ZrCr₂Al₄ in I4/mmm, (101) slab, 7.9 Å thick | PBEsol | average DOS within approximately ±0.2 eV of the Fermi level 0.707 states/eV per atom